Calculated properties

1. intermetallic TaVFe4Ga2 in I4/mmm, No. 139: r²SCAN (remark: without LO-TO splitting) highest zone-center phonon 316 cm⁻¹
2. intermetallic TaMo4 in I4/m, No. 87, under biaxial strain of +1.2% in the (001) plane: CHGNet 0.3.0 (machine-learned potential) (remark: without LO-TO splitting) highest zone-center phonon 142 cm⁻¹
3. CsNbO3 (cesium niobium oxide) in R3m, No. 160: WC (remark: without LO-TO splitting) highest zone-center phonon 637 cm⁻¹
4. TaZr3Ga2 in Fmm2: PBEsol (remark: without LO-TO splitting) highest zone-center phonon 259 cm⁻¹
5. NaBeAs (sodium beryllium arsenide) in P-6m2, No. 187, keeping the NaBeP lattice: PBEsol (remark: without LO-TO splitting) highest zone-center phonon 682 cm⁻¹
6. CaGeO in P4/nmm, No. 129: PBEsol (remark: without LO-TO splitting) highest zone-center phonon 386 cm⁻¹
7. NaCdI3 (sodium cadmium iodide) in C2/m, No. 12: r²SCAN+D3(BJ) (remark: without LO-TO splitting) highest zone-center phonon 162 cm⁻¹
8. Ca2LaTaO6 (calcium lanthanum tantalum oxide) in R-3, No. 148, under 20 GPa pressure: PBEsol (remark: without LO-TO splitting) highest zone-center phonon 851 cm⁻¹